DFT results

ethanol adsorbed on clean Ru(10-10) (associative (non-dissociative) adsorption at 1.09 nm⁻²) was studied in r2SCAN+rVV10 (remark: this method missed its lab check), where its electronic adsorption energy ΔE_ads, exothermic negative equals -1.24 eV. SiMe3Cl adsorbed on Si(100)-(2×1), with one Br on each dimer atom (associative (non-dissociative) adsorption at 0.85 nm⁻²) was studied in HSE06-D3//r2SCAN+rVV10 (remark: not checked against measurements), where its electronic adsorption energy ΔE_ads, exothermic negative equals -0.41 eV. CH3OH(ads) on Ir(111) with an initial acetylacetonate coverage of 3.1 per nm² (1.61 nm² cell, acac: acetylacetonate) was studied in optB88-vdW//rev-vdW-DF2 (remark: the same calculation in rev-vdW-DF2 missed its lab check on clean surfaces; the layer has a lower arrangement that the search missed; the search may have missed a lower arrangement of the layer), where its adsorbate binding energy (negative = attractive) equals -0.51 eV.